Calculated properties

amorphous In-Ga oxide (In:Ga = 1:2), O atom (bonded to 1 In and 3 Ga; 2.69 Å from the defect) at interstitial H (charge -1; as a hydroxyl; nearest metals Ga at 2.5 Å, Ga at 2.5 Å, Ga at 2.5 Å, Ga at 2.6 Å and In at 2.8 Å) by HSE06 on r2SCAN geometries (remark: such values missed their lab check; a learned potential made the glass; metals trap two of the electrons, and in HSE06 such forms are almost never as stable as charge +1; includes a lasting rearrangement of the glass) => electric quadrupole coupling constant C_Q of the O-17 nucleus 2.15 MHz
a-Ga-Zn-O (cation ratio Ga:Zn = 2:1), O atom (bonded to 2 Ga and 1 Zn; 3.73 Å from the defect) at an O vacancy (charge +2; the missing O was bonded to 3 Ga and 1 Zn; nearest metals Ga at 2.4 Å, Ga at 2.4 Å, Ga at 2.5 Å, Zn at 2.7 Å and Zn at 3.0 Å) by HSE06 on r2SCAN geometries (remark: such values missed their lab check; a learned potential made the glass; includes a lasting rearrangement of the glass) => electric quadrupole coupling constant C_Q of the O-17 nucleus 5.60 MHz